DFT results

At the harmonic transition-state theory on optB88-vdW//rev-vdW-DF2 level, the reaction (CH3)2NNH2* → N(CH3)2* + NH2* on Ru(0001) precovered with 1.3 dmbd per nm² (1.59 nm² cell, dmbd: 2,3-dimethylbutadiene) (remark: the same calculation in rev-vdW-DF2 missed its lab check on clean surfaces' barriers; any barrier to entering the layer is left out; may be too fast, as any rise to the separated fragments isn't counted) shows a log10 of the reactive uptake coefficient at 300 °C, excluding site blocking by the layer of 0.0.
According to harmonic transition-state theory on optB88-vdW//rev-vdW-DF2, the reaction CH3CH2I* → CH3CHI* + H* on Mo(110) precovered with 2.3 (Cp) per nm² (1.75 nm² cell) (remark: the same calculation in rev-vdW-DF2 missed its lab check on clean surfaces' barriers; any barrier to entering the layer is left out; only an estimate, as no saddle converged; may be too fast, as any rise to the separated fragments isn't counted; a reactant or product has no intact minimum; further bonds break past the saddle) has a log10 of the reactive uptake coefficient at 300 °C, excluding site blocking by the layer of 0.0.
At the harmonic transition-state theory on RPBE//rev-vdW-DF2 level, the reaction Co(iPr-amd)2* → Co(CH3CH(CH3)NC(CH3)NC(CH3)CH3)(iPr-amd)* + H* on Co/Si-terminated CoSi(100) precovered with 2.6 CH3 per nm² (1.56 nm² cell, iPr-amd: N,N'-diisopropylacetamidinate) (remark: the barrier may be far too high, as the path may not begin at the reactant's lowest pose; may be too fast, as any rise to the separated fragments isn't counted; may be bound too weakly, as this method favours another spin) shows a log10 of the reactive uptake coefficient at 300 °C, excluding site blocking by the layer of -26.7.
At the harmonic transition-state theory on RPBE//rev-vdW-DF2 level, the elementary step Si2H6(ads) → SiH3SiH2(ads) + H(ads) on CsCl-structured RuSi(110) terminated by both Ru and Si, at CO precoverage of 6.2 nm⁻² (0.97 nm² surface supercell) (remark: the saddle has no imaginary mode on a rigid slab; any barrier to entering the layer is left out) shows a log10 of the reactive uptake coefficient at 300 °C, excluding site blocking by the layer of -13.5.
At the harmonic transition-state theory on rev-vdW-DF2 level, the reaction Rh(CH2CHCHCH2)(Cp)* → Rh(CH2CHCCH2)(Cp)* + H* on Rh(111) precovered with 12.7 H per nm² (1.57 nm² surface supercell) (remark: this method missed its lab check on clean surfaces' barriers; the barrier may be too high, as the path starts above the reactants' lowest state; may be too fast, as any rise to the separated fragments isn't counted) shows a log10 of the reactive uptake coefficient at 300 °C, excluding site blocking by the layer of -1.5.
At the harmonic transition-state theory on optB88-vdW//rev-vdW-DF2 level, the reaction Ni(CH2CHCH2)(Cp)* → Ni(CH2CHCH)(Cp)* + H* on Si-terminated NiSi2(111) precovered with 5.2 I per nm² (1.15 nm² surface supercell) (remark: the same calculation in rev-vdW-DF2 missed its lab check on clean surfaces' barriers; the barrier may be too high, as the path starts above the reactants' lowest state; the barrier may be too low, as DFT didn't follow the whole path; any barrier to entering the layer is left out; may be too fast, as any rise to the separated fragments isn't counted) shows a log10 of the reactive uptake coefficient at 300 °C, excluding site blocking by the layer of -3.0.
At the harmonic transition-state theory on RPBE//rev-vdW-DF2 level, SiH3N(CH3)2(ad) → SiH2N(CH3)2(ad) + H(ad) on Ni/Si-terminated NiSi(111) precovered with CO at 8.6 × 10¹⁴ cm⁻² (1.16 nm² surface supercell) (remark: the barrier may be too high, as the path starts above the reactants' lowest state; the surface itself rearranges; the layer rearranges into a higher form than its reference, and a lower one may exist; may be too fast, as any rise to the separated fragments isn't counted) shows a log10 of the reactive uptake coefficient at 300 °C, excluding site blocking by the layer of -18.7.
At the harmonic transition-state theory on rev-vdW-DF2 level, the transfer of one chlorine atom from AlCl3* to the surface, leaving AlCl2*, on F-modified IrAl(110) (Al/Ir-terminated, 9.8 preadsorbed F/nm²) (1.02 nm² surface supercell) (remark: this method missed its lab check on clean surfaces' barriers; the layer has a lower arrangement that the search missed; the surface itself rearranges; counts from the reactant's rearranged layer; the search may have missed a lower arrangement of the layer; may include a further rebuilding of the surface; any barrier to entering the layer is left out; may be too fast, as any rise to the separated fragments isn't counted) shows a log10 of the reactive uptake coefficient at 300 °C, excluding site blocking by the layer of 0.0.
According to harmonic transition-state theory on rev-vdW-DF2, Al(Me-amd)(CH3)2* → Al(Me-amd)(CH3)* + CH3* on the Al/Sc-terminated Al3Sc(111) surface (Me-amd: N,N'-dimethylacetamidinate) (remark: this method missed its lab check on barriers) has a log10 of the probability of reaction per surface impingement from the gas at 300 °C of -0.5.
At the harmonic transition-state theory on rev-vdW-DF2 level, the fragmentation of surface-bound SiH3CH3 into CH3 and SiH3 adsorbates on Si-terminated CoSi2(111) after preadsorption of 5.4 × 10¹⁴ Co atoms/cm² (1.12 nm² surface supercell) (remark: this method missed its lab check on clean surfaces' barriers; only an estimate, as no saddle converged) shows a log10 of the probability of reaction per surface impingement from the gas at 300 °C of 0.0.
According to harmonic transition-state theory on RPBE//rev-vdW-DF2, the reaction Ir(acac)(CO)2* → Ir(CH3C(O)CC(CH3)O)(CO)2* + H* on Ir(211) precovered with 4.4 Al per nm² (1.82 nm² cell, acac: acetylacetonate) (remark: only an estimate, as no saddle converged; may be too fast, as any rise to the separated fragments isn't counted) has a log10 of the probability of reaction per surface impingement from the gas at 300 °C of -0.6.
At the harmonic transition-state theory on RPBE//rev-vdW-DF2 level, the reaction Ti(CH3CH(CH3)O)4* → Ti(CH3CH(CH3)O)3(CH3C(CH3)O)* + H* on Si-terminated C54-TiSi2(111) precovered with 7.7 Cl per nm² (1.82 nm² surface supercell) (remark: the surface itself rearranges; the layer rearranges into a higher form than its reference, and a lower one may exist; may include a further rebuilding of the surface; any barrier to entering the layer is left out; may be too fast, as any rise to the separated fragments isn't counted) shows a log10 of the reactive uptake coefficient at 300 °C, excluding site blocking by the layer of -37.1.
According to harmonic transition-state theory on r2SCAN+rVV10//rev-vdW-DF2, the reaction Cu(hfac)2* → Cu(CF3C(O)CC(CF3)O)(hfac)* + H* on Al-terminated θ-CuAl2(001) precovered with 10.9 H per nm² (1.83 nm² cell, hfac: hexafluoroacetylacetonate) (remark: the same calculation in rev-vdW-DF2 missed its lab check on clean surfaces' barriers; the barrier may be too high, as the path starts above the reactants' lowest state; the surface itself rearranges; the layer rearranges into a higher form than its reference, and a lower one may exist; a lower path, on which other bonds change too, may exist; may be too fast, as any rise to the separated fragments isn't counted; further bonds break past the saddle) has a log10 of the reactive uptake coefficient at 300 °C, excluding site blocking by the layer of 0.0.
At the harmonic transition-state theory on r2SCAN+rVV10//rev-vdW-DF2 level, the reaction Al(C2H5)3* → Al(C2H5)2* + C2H5* on Al-terminated γ-TiAl(110) precovered with 7.3 Br per nm² (1.37 nm² surface supercell) (remark: the same calculation in rev-vdW-DF2 missed its lab check on clean surfaces' barriers; the layer has a lower arrangement that the search missed; the saddle has no imaginary mode on a rigid slab; the surface itself rearranges; may include a further rebuilding of the surface; any barrier to entering the layer is left out; the saddle is mainly another motion than the bond's breaking; the slab's lower magnetic state isn't used; may be too fast, as any rise to the separated fragments isn't counted) shows a log10 of the reactive uptake coefficient at 300 °C, excluding site blocking by the layer of -0.1.
According to harmonic transition-state theory on optB88-vdW//rev-vdW-DF2, dissociation of adsorbed AlI3 into AlI2* and I* on Al-terminated Al3Ta(110) bearing 3.6 N(CH3)2 per nm² (1.4 nm² surface supercell) (remark: the same calculation in rev-vdW-DF2 missed its lab check on clean surfaces' barriers; the layer rearranges into a higher form than its reference, and a lower one may exist; no saddle, and the path may rise further; may be too fast, as any rise to the separated fragments isn't counted) has a log10 of the reactive uptake coefficient at 300 °C, excluding site blocking by the layer of -0.2.
At the harmonic transition-state theory on optB88-vdW//rev-vdW-DF2 level, the reaction Si2H6* → SiH3SiH2* + H* on Si-terminated MnP-type RhSi(011) (axes b < a < c) precovered with 4.4 PF3 per nm² (1.58 nm² surface supercell) (remark: the same calculation in rev-vdW-DF2 missed its lab check on clean surfaces' barriers; any barrier to entering the layer is left out) shows a log10 of the reactive uptake coefficient at 300 °C, excluding site blocking by the layer of -2.5.